DFT results

r2SCAN+rVV10 gives a single Zr adatom on monolayer MoSe2 a distance to the nearest Se atom (at the easiest hop's saddle) of 2.68 Å, a height above the clean surface's outermost atom (at the easiest hop's saddle) of 2.09 Å, a Bader charge (at the easiest hop's saddle) of 0.76 e and a magnitude of its Hirshfeld spin moment (at the easiest hop's saddle) of 2.66 μB.